DFT results

Formula, Case, Theory, Isotropic ¹⁷O hyperfine constant A_iso [MHz], ¹⁷O anisotropic hfi parameter (A∥ − a)/2 [MHz], ¹⁷O nuclear quadrupole coupling e²Qq/h [MHz], N↑ − N↓ in the atom's Voronoi cell [electrons]
low quartz (silicon(IV) oxide), "Al_Si–C_Si, charge +1, spin 1, about C1 symmetry, nucleus: O with 1 Si at 1.66 Å, with the most spin", DD-PBE0 on HSE06 geometries, -25.0, -68.6, -16.1, 0.952